tetragonal CuZnAuSiTe4 in I-4 by DFT-r2SCAN → crystallographic density D_x 6.43 g/cm^3, signed distance to the hull of all other phases (positive above) 49 meV/atom, cohesive energy 3.00 eV atom⁻¹
hexagonal Sc3AlN2 in P6_3/mmc by DFT-r2SCAN → crystallographic density D_x 3.62 g/cm^3, signed distance to the hull of all other phases (positive above) 59 meV/atom, cohesive energy 5.78 eV atom⁻¹, DOS(E_F) 0.35 per eV per atom
BeGaBSe4 in I-4 by r²SCAN+rVV10 → crystallographic density D_x 4.86 g/cm^3, signed distance to the hull of all other phases (positive above) 23 meV/atom, cohesive energy 4.00 eV atom⁻¹
rhombohedral CoAl(BO3)2 in R-3 by DFT-r2SCAN → crystallographic density D_x 4.29 g/cm^3, signed distance to the hull of all other phases (positive above) 33 meV/atom, cohesive energy 6.19 eV atom⁻¹
hexagonal Zr5Ti4 in P6/mmm by DFT-r2SCAN → crystallographic density D_x 5.73 g/cm^3, signed distance to the hull of all other phases (positive above) 50 meV/atom, cohesive energy 5.19 eV atom⁻¹, DOS(E_F) 0.83 per eV per atom
orthorhombic Ti2Nb2O9 in Cmcm by DFT-r2SCAN → crystallographic density D_x 4.22 g/cm^3, cohesive energy 6.73 eV atom⁻¹
orthorhombic NaCoPtO4 in Imma by DFT-r2SCAN → crystallographic density D_x 7.24 g/cm^3, signed distance to the hull of all other phases (positive above) 3 meV/atom, cohesive energy 4.47 eV atom⁻¹
monoclinic InIr3S6 in Pc, nonmagnetic calculation by r²SCAN+rVV10 → crystallographic density D_x 8.68 g/cm^3, cohesive energy 4.87 eV atom⁻¹
monoclinic BaIn2O4 in P2_1/c by r²SCAN+rVV10 → crystallographic density D_x 6.99 g/cm^3, signed distance to the hull of all other phases (positive above) 25 meV/atom, cohesive energy 4.92 eV atom⁻¹
rhombohedral Os4AlSi3 in R3 by DFT-r2SCAN → crystallographic density D_x 13.46 g/cm^3, signed distance to the hull of all other phases (positive above) 31 meV/atom, cohesive energy 6.61 eV atom⁻¹, DOS(E_F) 0.43 per eV per atom
monoclinic Al3Ti4Ta2NbO20 in Cm by DFT-r2SCAN → crystallographic density D_x 5.61 g/cm^3, signed distance to the hull of all other phases (positive above) 30 meV/atom, cohesive energy 6.82 eV atom⁻¹
orthorhombic BaCu2SnTe4 in Ama2 by r²SCAN+rVV10 → crystallographic density D_x 5.88 g/cm^3, signed distance to the hull of all other phases (positive above) 22 meV/atom, cohesive energy 3.63 eV atom⁻¹
orthorhombic Ba2HfTe4 in Pbam by r²SCAN+rVV10 → crystallographic density D_x 6.09 g/cm^3, signed distance to the hull of all other phases (positive above) 74 meV/atom, cohesive energy 4.58 eV atom⁻¹
tetragonal MgPdAs in I4/mmm by DFT-PBEsol → crystallographic density D_x 6.54 g/cm^3, signed distance to the hull of all other phases (positive above) -37 meV/atom, DOS(E_F) 0.26 per eV per atom
trigonal AgMnSe2 in P3m1 by DFT-r2SCAN → crystallographic density D_x 6.12 g/cm^3, signed distance to the hull of all other phases (positive above) 36 meV/atom, cohesive energy 3.29 eV atom⁻¹, DOS(E_F) 0.40 per eV per atom
tetragonal Hg4TeSeS2 in I-42m by r²SCAN+rVV10 → crystallographic density D_x 7.79 g/cm^3, signed distance to the hull of all other phases (positive above) 45 meV/atom, cohesive energy 1.97 eV atom⁻¹, DOS(E_F) 0.01 per eV per atom
orthorhombic CoMn3N4 in Cmmm by DFT-r2SCAN → crystallographic density D_x 6.61 g/cm^3, cohesive energy 4.58 eV atom⁻¹, DOS(E_F) 0.287 per eV per atom
orthorhombic Ba2BiAlTe3Se2 in Pnma by DFT-r2SCAN → crystallographic density D_x 5.56 g/cm^3, signed distance to the hull of all other phases (positive above) 37 meV/atom, cohesive energy 3.76 eV atom⁻¹
orthorhombic La2Sc2TeSe5 in Amm2 by r²SCAN+D4 → crystallographic density D_x 5.67 g/cm^3, signed distance to the hull of all other phases (positive above) 34 meV/atom
LiB in R-3m by DFT-r2SCAN → crystallographic density D_x 1.28 g/cm^3, cohesive energy 4.07 eV atom⁻¹, DOS(E_F) 0.156 per eV per atom
orthorhombic InAsSe3 in Pnma by r²SCAN+rVV10 → crystallographic density D_x 5.42 g/cm^3, signed distance to the hull of all other phases (positive above) 29 meV/atom, cohesive energy 3.14 eV atom⁻¹
Zn4BeO5 in Imm2 by DFT-r2SCAN → crystallographic density D_x 5.47 g/cm^3, cohesive energy 4.23 eV atom⁻¹
Ti3AlN in Pm-3m by DFT-r2SCAN → crystallographic density D_x 4.41 g/cm^3, signed distance to the hull of all other phases (positive above) 54 meV/atom, cohesive energy 5.52 eV atom⁻¹, DOS(E_F) 0.78 per eV per atom
orthorhombic K4Sr3Bi(CO3)4SF3 in Pmm2 by rev-vdW-DF2 → crystallographic density D_x 3.38 g/cm^3
orthorhombic barium zincate in Pbca by r²SCAN+rVV10 → crystallographic density D_x 6.27 g/cm^3, signed distance to the hull of all other phases (positive above) 90 meV/atom, cohesive energy 4.63 eV atom⁻¹
Ba8O7 in P4/mmm by r²SCAN+rVV10 → crystallographic density D_x 5.93 g/cm^3, cohesive energy 5.12 eV atom⁻¹, DOS(E_F) 0.209 per eV per atom
BeB2CN4 in I-42m by DFT-r2SCAN → crystallographic density D_x 3.43 g/cm^3, signed distance to the hull of all other phases (positive above) 98 meV/atom, cohesive energy 6.26 eV atom⁻¹
rhombohedral Fe7CoAl2Si6 in R-3m by DFT-r2SCAN → crystallographic density D_x 6.74 g/cm^3, signed distance to the hull of all other phases (positive above) 12 meV/atom, cohesive energy 4.86 eV atom⁻¹, DOS(E_F) 0.12 per eV per atom
CdIn2SnAs4 in I-4 by r²SCAN+rVV10 → crystallographic density D_x 5.63 g/cm^3, signed distance to the hull of all other phases (positive above) 7 meV/atom, cohesive energy 3.06 eV atom⁻¹
hexagonal Li3Hg5Bi in P-62m by DFT-PBEsol → crystallographic density D_x 10.75 g/cm^3, signed distance to the hull of all other phases (positive above) 44 meV/atom, DOS(E_F) 0.27 per eV per atom
hexagonal LiWN2 in P6_3/mmc by rev-vdW-DF2 → crystallographic density D_x 9.46 g/cm^3, signed distance to the hull of all other phases (positive above) 101 meV/atom, DOS(E_F) 0.68 per eV per atom
NOF in Pnma by r²SCAN+rVV10 → crystallographic density D_x 2.10 g/cm^3, signed distance to the hull of all other phases (positive above) -11 meV/atom, cohesive energy 3.32 eV atom⁻¹ [lab value: NOF (solid): density = 1.719 g/cm³ (solid, below melting point)]